Simulation summary

When a Ga vacancy with added 2 H (charge -1; 2.4 Å into the amorphous InGaZnO4 from the interface; nearest its centre are H at 1.3 Å, H at 1.4 Å and O at 1.6 Å) in a stack of a-SiO2/a-InGaZnO4 stack is calculated with PBEsol on HSE06 geometries (remark: atoms' shifts narrowly missed their lab check; one small model of the interface; includes a wider rearrangement of the stack; atoms move off their sites), the initial-state shift in the 3d binding energy of one indium atom caused by the defect centered 2.9 Å away is 0.18 eV, the initial-state shift in the 1s binding energy of one oxygen atom caused by the defect centered 3.1 Å away is 0.58 eV, the initial-state shift in the 1s binding energy of one oxygen atom caused by the defect centered 3.2 Å away is -0.27 eV, the initial-state shift in the 3d binding energy of one indium atom caused by the defect centered 3.2 Å away is 0.13 eV, the initial-state shift in the 2p binding energy of one gallium atom caused by the defect centered 3.3 Å away is -0.36 eV and the initial-state shift in the 2p binding energy of one gallium atom caused by the defect centered 3.5 Å away is -0.28 eV.